Calculated properties

compound & case & theory & remark & result \\
\hline
amorphous mixed oxide of indium, gallium and zinc in the atomic proportions 1:1:4 & O atom (bonded to 1 In and 3 Zn; 3.05 Å from the defect) at an O vacancy holding one H (charge -1; as H on metal; the missing O was bonded to 4 Zn; nearest metals Zn at 1.9 Å, Zn at 2.1 Å, Zn at 2.1 Å, Zn at 2.8 Å and Zn at 3.0 Å) & LAK on r2SCAN geometries & such values missed their lab check; a learned potential made the glass; it may ionize in a larger cell; metals trap two of the electrons, and in HSE06 such forms are almost never as stable as charge +1; the sign means little, as η is near 1 & nuclear quadrupole coupling constant C_Q of ¹⁷O -3.55 MHz \\
clean W(110) surface & reaction [C2H3O2]* + MoF6 → F* + [C2H3O2]MoF5* at a full inhibitor layer of acetic acid (bound by AcOH → C2H3O2* + ½ H2; 7.4 per nm²), 1.48 nm² periodic slab model & rev-vdW-DF2//r2SCAN+rVV10 & not checked against measurements; the adsorbed precursor is ionized, so this holds only at about one per cell & activation energy from the adsorbed state 3.54 eV \\
(101) face of alpha-cristobalite SiO2 carrying 4.9 hydroxyls per square nanometre as single silanols & surface O atom (bonded to Si, and to Ru of the adsorbate; accepting an H bond from O; 0.4 Å below the adsorbate-free surface's top heavy atom) beside the adsorbed product of the step O-Ru(C5H5)* + N2H4 → O-Ru(NHNH2)* + CpH (earlier: RuCp2 binds at O-H and loses Cp as CpH), coverage = 0.61/nm2 & r2SCAN ΔSCF on r2SCAN+rVV10 geometries & its lab check passed, but had no case like this; the product may have lower forms & O 1s XPS binding energy referred to the vacuum level of the surface before adsorption and calibrated to a single measured peak 535.99 eV; O 1s CLS relative to the substrate component -1.99 eV; initial-state contribution to the substrate-referenced oxygen 1s binding-energy shift -1.10 eV; ΔBE_final(O 1s) vs. substrate peak -0.89 eV \\
interstitial H in amorphous In-Ga-Zn oxide (In:Ga:Zn = 4:1:1) & mean over sites & HISS & a learned potential made the glass; not checked against measurements; in r2SCAN it would probably ionise first at some sites & smallest activation energy for an elementary H jump between metal cations, charge state -1 0.98 eV \\
the reaction Al(CH3CH(CH2)CH3)(Cp)* → Al(CH3CH(CH2)CH3)* + (Cp)* on Al/Co-terminated CoAl(110) & - & RPBE//rev-vdW-DF2 & this method puts whole depositions too far uphill; the program warned about an electronic state & ΔE of reaction with adsorbates at infinite separation -0.02 eV \\
surface reaction Al(CH3)3F_ads → Al(CH3)2F_ads + CH3_ads on Al3Ta(110), Al termination & - & harmonic transition-state theory on RPBE//rev-vdW-DF2 & - & 200 °C forward rate constant, log10(k/s⁻¹) 8.7; 300 °C forward rate constant, log10(k/s⁻¹) 9.3; 400 °C forward rate constant, log10(k/s⁻¹) 9.7; 300 °C reverse rate constant per site at unit coverages, log10(k/s⁻¹) 7.3 \\
amorphous InGaZnO4 & O atom (bonded to 1 In, 1 Ga and 1 Zn; to 1 In, 1 Ga and 2 Zn without the defect; 3.11 Å from the defect) at interstitial H (charge -1; as a hydroxyl; nearest metals Zn at 2.2 Å, Zn at 2.4 Å, In at 2.8 Å, Ga at 2.9 Å and Zn at 3.1 Å) & r²SCAN & not checked against measurements; a learned potential made the glass; metals trap two of the electrons, and in HSE06 such forms are almost never as stable as charge +1; includes a lasting rearrangement of the glass; without the cell's charged background, about 0.2 eV higher per unit of positive charge; with the core hole its sign may differ & initial-state O 1s core-level binding energy shift relative to the O average in the defect-free film -0.62 eV; O 1s BE shift (initial state only, same atom, defective minus pristine) -1.19 eV \\
extra Ru atom in fluorosilicate glass (SiOF) with 7% F & q = 0, cell-to-cell mean & DD-PBE0 on r2SCAN geometries & not checked against measurements; the glass is a bond-switching model & barrier for 10 Å migration out of its deepest site 1.02 eV \\